DFT results

Na5InO4 (space group Pbca); r2SCAN meta-GGA; mean atoms-in-molecules (AIM) charge on Na 0.85 e; mean atoms-in-molecules (AIM) charge on In 1.65 e; mean atoms-in-molecules (AIM) charge on O -1.47 e
tetragonal MnRhPdSn (space group I-4m2, No. 119); r2SCAN meta-GGA; mean atoms-in-molecules (AIM) charge on Mn 0.87 e; mean atoms-in-molecules (AIM) charge on Rh -0.81 e; mean atoms-in-molecules (AIM) charge on Pd -0.65 e; mean atoms-in-molecules (AIM) charge on Sn 0.58 e
tetragonal VRhIrGa (space group I-4m2, No. 119); r2SCAN meta-GGA; mean atoms-in-molecules (AIM) charge on V 1.29 e; mean atoms-in-molecules (AIM) charge on Rh -0.65 e; mean atoms-in-molecules (AIM) charge on Ir -1.16 e; mean atoms-in-molecules (AIM) charge on Ga 0.52 e
tetragonal La2FeIr4Ge3 (space group P-4m2, No. 115); r2SCAN meta-GGA; mean atoms-in-molecules (AIM) charge on La 1.62 e; mean atoms-in-molecules (AIM) charge on Fe 0.53 e; mean atoms-in-molecules (AIM) charge on Ir -1.12 e; mean atoms-in-molecules (AIM) charge on Ge 0.24 e
triclinic C16H24Mn3N22O10 (space group P-1, No. 2); r2SCAN+rVV10; mean atoms-in-molecules (AIM) charge on Mn 1.57 e; mean atoms-in-molecules (AIM) charge on C 0.51 e; mean atoms-in-molecules (AIM) charge on O -1.27 e; mean atoms-in-molecules (AIM) charge on N -0.43 e; mean atoms-in-molecules (AIM) charge on H 0.39 e
monoclinic Rb3AuHCl (space group P21/m, No. 11); r2SCAN+rVV10; mean atoms-in-molecules (AIM) charge on Rb 0.80 e; mean atoms-in-molecules (AIM) charge on Au -0.80 e; mean atoms-in-molecules (AIM) charge on H -0.76 e; mean atoms-in-molecules (AIM) charge on Cl -0.85 e
monoclinic ordered Na0.5Li0.5GeBr3 (space group C2/c, No. 15); r2SCAN+rVV10; mean atoms-in-molecules (AIM) charge on Na 0.87 e; mean atoms-in-molecules (AIM) charge on Li 0.91 e; mean atoms-in-molecules (AIM) charge on Ge 1.01 e; mean atoms-in-molecules (AIM) charge on Br -0.63 e
Sr4RhTaO8 (space group Cmmm); r2SCAN meta-GGA; mean atoms-in-molecules (AIM) charge on Sr 1.60 e; mean atoms-in-molecules (AIM) charge on Rh 1.39 e; mean atoms-in-molecules (AIM) charge on Ta 2.92 e; mean atoms-in-molecules (AIM) charge on O -1.34 e
tetragonal BaB2Se4 (space group I4/m, No. 87); r2SCAN meta-GGA; mean atoms-in-molecules (AIM) charge on Ba 1.55 e; mean atoms-in-molecules (AIM) charge on B 0.85 e; mean atoms-in-molecules (AIM) charge on Se -0.81 e
orthorhombic CCl3F (space group Pbca, No. 61); r2SCAN+rVV10; mean atoms-in-molecules (AIM) charge on C 1.06 e; mean atoms-in-molecules (AIM) charge on Cl -0.13 e; mean atoms-in-molecules (AIM) charge on F -0.66 e
tetragonal TiAu2 (space group I4/mmm, No. 139); r2SCAN meta-GGA; mean atoms-in-molecules (AIM) charge on Ti 1.56 e; mean atoms-in-molecules (AIM) charge on Au -0.78 e
tetragonal CaSnN2 (space group I-42d, No. 122); r2SCAN meta-GGA; mean atoms-in-molecules (AIM) charge on Ca 1.51 e; mean atoms-in-molecules (AIM) charge on Sn 1.94 e; mean atoms-in-molecules (AIM) charge on N -1.72 e
CaFeNb2N4 (space group Cmcm); r2SCAN meta-GGA; mean atoms-in-molecules (AIM) charge on Ca 1.48 e; mean atoms-in-molecules (AIM) charge on Fe 0.92 e; mean atoms-in-molecules (AIM) charge on Nb 2.09 e; mean atoms-in-molecules (AIM) charge on N -1.65 e
CrFe3Ni12 (space group P4/mmm); r2SCAN meta-GGA; mean atoms-in-molecules (AIM) charge on Cr 0.82 e; mean atoms-in-molecules (AIM) charge on Fe 0.52 e; mean atoms-in-molecules (AIM) charge on Ni -0.20 e
KYMgCl6 (space group P-31c); r2SCAN+rVV10; mean atoms-in-molecules (AIM) charge on K 0.88 e; mean atoms-in-molecules (AIM) charge on Y 2.19 e; mean atoms-in-molecules (AIM) charge on Mg 1.74 e; mean atoms-in-molecules (AIM) charge on Cl -0.80 e
tetragonal NaLiPo (space group P4/nmm, No. 129); r2SCAN+rVV10; mean atoms-in-molecules (AIM) charge on Na 0.84 e; mean atoms-in-molecules (AIM) charge on Li 0.87 e; mean atoms-in-molecules (AIM) charge on Po -1.70 e